r²SCAN+U+rVV10 run on trigonal NpTiI₆ (P-31m) finished: Nv at room temperature = 1.3e+20 cm^-3, splitting between the top valence band and the next same-spin band = 0.17 eV, energy distance to the opposite-spin VBM = 0.81 eV
r2SCAN meta-GGA run on triclinic BiCuW₂O₈ (P-1) finished: average net Bader charge per Bi atom = 2.15 e, average net Bader charge per Cu atom = 0.83 e, average net Bader charge per W atom = 3.06 e, average net Bader charge per O atom = -1.14 e
r2SCAN meta-GGA run on orthorhombic Ac₂IF₅ (Immm) finished: Vzz at the Ac nucleus = 22.7 ×10²¹ V/m², (Vxx − Vyy)/Vzz at the Ac site = 0.14, Vzz at the I nucleus = -14.1 ×10²¹ V/m², (Vxx − Vyy)/Vzz at the I site = 0.88, unsigned quadrupole coupling constant (QCC) of I = 235 MHz, highest pure quadrupole resonance frequency of iodine = 63.5 MHz
r2SCAN meta-GGA run on orthorhombic Ca₅Au₆Zn (Immm) finished: plasma frequency = 4.36 eV, vF,rms = 5.62 ×10⁵ m/s, ρ0 × λ = 16.1 ×10⁻¹⁶ Ω m², min. plasma freq. = 3.79 eV, plasma frequency along the direction where it is highest = 5.19 eV, ρλ product along the best axis = 12.4 ×10⁻¹⁶ Ω m²